Computed values

Calculations on cubic antiperovskite Mg3AsN with HSE06 yield a theoretical energy gap of 2.31 eV.
As measured, As2Te3 (C2/m) has a band gap of 1.0 eV (298 K). With r2SCAN+rVV10, we obtain for arsenic telluride (As2Te3) (Pnn2, no. 34) a theoretical energy gap of 0.71 eV.
With HSE06, we obtain for Ba4Bi2Te (I-42d, no. 122) a theoretical energy gap of 1.45 eV.
With HSE06, we obtain for CaMg4ZnN4 (P-31m, no. 162) a theoretical energy gap of 2.66 eV.